Simulation summary

anatase titanium(IV) oxide, Fe substituting for Ti (Fe_Ti), net spin 4 μB at charge +2 and 3 μB at charge +1 | HISS (remark: the same atoms are lower as another defect; the spin is unsure; a lower electronic state was found; such values missed their lab check) | vertical photoluminescence energy for electron capture at charge +2: 1.86 eV
HfZrO4 (space group Pc), vacancy of O next to interstitial H, on the O site with 2 Hf + 1 Zr neighbours at a mean 2.11 Å, net spin 0 μB at charge +3 and 1 μB at charge +2 | HISS (remark: one charge is never the lowest (negative U); the pair isn't bound at some charges; such values missed their lab check) | vertical photoluminescence energy for electron capture at charge +3: 0.86 eV | vertical absorption energy for exciting an electron from the defect at charge +2 to the conduction band: 3.43 eV
A-lanthanum(III) oxide, Co substituting for La (Co_La), net spin 5 μB at charge +1 and 4 μB at charge 0 | DD-r2SCAN (remark: the host also self-traps holes; such values missed their lab check) | vertical PL energy, valence band hole captured by the defect at q = 0: 0.28 eV | E_opt (vertical), hole photoionization to the valence band from charge +1: 2.54 eV
Si (elemental silicon), interstitial C adjacent to a substitutional Ge dopant (Cᵢ–Ge_Si), net spin 0 μB at charge 0 and 1 μB at charge -1 | DD-r2SCAN (remark: such values missed their lab check) | vertical photoluminescence energy for electron capture at charge 0: 0.13 eV | vertical absorption energy for exciting an electron from the defect at charge -1 to the conduction band: 0.38 eV | vertical PL energy, valence band hole captured by the defect at q = -1: 0.77 eV | E_opt (vertical), hole photoionization to the valence band from charge 0: 1.02 eV
β-Si3N4 (space group P63/m), Tc on Si's site, net spin 0 μB at charge -1 and 1 μB at charge -2 | HISS (remark: such values missed their lab check) | vertical photoluminescence energy for electron capture at charge -1: 0.57 eV | vertical absorption energy for exciting an electron from the defect at charge -2 to the conduction band: 2.35 eV | vertical PL energy, valence band hole captured by the defect at q = -2: 4.28 eV | E_opt (vertical), hole photoionization to the valence band from charge -1: 6.06 eV
HfO₂ (hafnium dioxide) (space group Pca2₁), In substituting for Hf (In_Hf), net spin 1 μB at charge 0 and 0 μB at charge -1 | DD-r2SCAN (remark: the same atoms are lower as another defect; such values missed their lab check) | vertical photoluminescence energy for electron capture at charge 0: 4.51 eV | E_opt (vertical), hole photoionization to the valence band from charge 0: 2.36 eV
4H-carborundum (space group P6₃mc), missing C atom adjacent to F substituting for C (V_C–F_C), on the quasi-cubic site of C and the quasi-cubic site of C, net spin 1 μB at charge +2 and 0 μB at charge +1, in a metastable form at charge +1 | r2SCAN (remark: such energies were too low in their lab check) | vertical photoluminescence energy for electron capture at charge +2: 1.15 eV | vertical absorption energy for exciting an electron from the defect at charge +1 to the conduction band: 2.08 eV | vertical PL energy, valence band hole captured by the defect at q = +1: 0.52 eV | E_opt (vertical), hole photoionization to the valence band from charge +2: 1.46 eV
InGaZnO₄ (indium gallium zinc oxide) (space group P2/m), missing In atom adjacent to Si substituting for Ga (V_In–Si_Ga), with its cations ordered, on the In site with 6 O neighbours at a mean 2.19 Å, net spin 2 μB at charge 0 and 1 μB at charge -1 | HSE06 (remark: one charge is never the lowest (negative U); the same atoms are lower as another defect; such energies were too low in their lab check) | vertical photoluminescence energy for electron capture at charge 0: 0.81 eV | E_opt (vertical), hole photoionization to the valence band from charge 0: 2.21 eV
wurtzite GaN (space group P63mc), Li on Ga's site next to O on N's site, net spin 1 μB at charge 0 and 0 μB at charge -1 | HSE06 (remark: such energies were too low in their lab check) | vertical photoluminescence energy for electron capture at charge 0: 1.66 eV | E_opt (vertical), hole photoionization to the valence band from charge 0: 1.55 eV
sapphire (aluminium oxide), interstitial Ni (Niᵢ), net spin 2 μB at charge +2 and 1 μB at charge +1 | HISS (remark: such values missed their lab check) | vertical photoluminescence energy for electron capture at charge +2: 2.75 eV | vertical absorption energy for exciting an electron from the defect at charge +1 to the conduction band: 5.97 eV | vertical PL energy, valence band hole captured by the defect at q = +1: 3.48 eV | E_opt (vertical), hole photoionization to the valence band from charge +2: 6.70 eV
c-BN, Zn dopant on a B site, net spin moment: 2 μB for charge +1, 1 μB for charge 0 | HSE06 (remark: such energies were too low in their lab check) | vertical photoluminescence energy for electron capture at charge +1: 5.29 eV | E_opt (vertical), hole photoionization to the valence band from charge +1: 0.49 eV
AlN (aluminium nitride), Ir substituting for Al (Ir_Al), net spin 1 μB at charge +1 and 2 μB at charge 0 | HSE06 (remark: such energies were too low in their lab check) | vertical photoluminescence energy for electron capture at charge +1: 2.57 eV | vertical absorption energy for exciting an electron from the defect at charge 0 to the conduction band: 4.00 eV | vertical PL energy, valence band hole captured by the defect at q = 0: 1.59 eV | E_opt (vertical), hole photoionization to the valence band from charge +1: 3.03 eV